First-principles data

Task: estimate the r²SCAN result for the N-terminated rock-salt TaN(111) / CsCl-type NiAl(110) junction (listed from the bottom up, matched at 11:8 surface cells, strained by up to 1.8%, each crystal's close-packed rows turned from the last one's by 8°) (remark: an idealized interface; a layer is distorted or partly rebuilt).
Answer: areal net Bader charge density of the lower TaN slab 1.8 e/nm² and Bader net charge per unit area, upper NiAl -1.8 e/nm²